Calculated properties

[PBEsol] cubic PdCu4Sb (F-43m), neutral Sb-site vacancy, 24-atom cell, from the pure elements: defect formation energy = 2.35 eV
[HSE06] monoclinic Ba2Ag2S2Se (001) (C2/m), 11.9 Å film: calculated band gap = 2.20 eV
[HSE06] monoclinic BaHfP2O8 (C2/m): mean electron mass = 0.95 electron masses
[r²SCAN] trigonal Ti10Si7 (P-31m), neutral interstitial O atom, 34-atom cell: density of states within about 0.4 eV of the Fermi level = 0.579 states/eV per atom
[SevenNet-0 (machine-learned potential)] Ni4GeSi (P4mm), Pt substituting for Ni (12-fold site), 1 in 16: substitution energy = -0.09 eV
[HSE06] monoclinic Nb3WMo2 (010) (Cm), 8.0 Å film: calculated band gap = 0.00 eV
[HSE06] CaLa2SnO6 (R-3), Nb substituting for Sn, 1 in 4: calculated widest gap near the Fermi level = 3.373 eV, calculated gap between filled and empty levels = 2.134 eV, net spin moment of the cell = 1 μB, largest spin moment on one atom = 0.655 μB
[TASK] tetragonal MgScCu2 (P4/mmm): density of states within about 0.4 eV of the Fermi level = 0.450 states/eV per atom
[HSE06] Pt2In3, film with its surfaces parallel to the (0001) planes, about 11 Å thick: calculated band gap = 0.00 eV
[vdW-DF3-opt2] orthorhombic YCu2Si2 (Fmmm): density of states within about 0.4 eV of the Fermi level = 0.228 states/eV per atom
[HISS] BaAg2Al2 (P4/nmm), neutral Ag vacancy (4-fold site), 30-atom cell: density of states within about 0.4 eV of the Fermi level = 0.445 states/eV per atom
[HSE06] orthorhombic ordered Cd0.5Zn0.5O (010) (Pna21), 13.7 Å film: surface energy = 0.90 J/m²
[r²SCAN] trigonal RbNaHgF6 (P312): lattice constant a = 5.833 Å, lattice constant c = 5.912 Å
[HSE06] β-magnesium molybdate, Si replacing O (site 2 of 5), 1 in 32: lattice constant a = 10.34 Å, lattice constant b = 9.185 Å, lattice constant c = 7.294 Å, mean distance from the doped site to its nearest neighbour = 1.712 Å, change in volume per atom = 2.051 %
[HISS] Co6LiZnGa4 (I4/mmm): calculated band gap = 0.00 eV
[HSE12s] Y3Ag8, film with its surfaces parallel to the (001) planes, about 11 Å thick ({210} on the underlying cubic axes), with Li for the outermost Ag: density of states within about 0.2 eV of the Fermi level = 0.425 states/eV per atom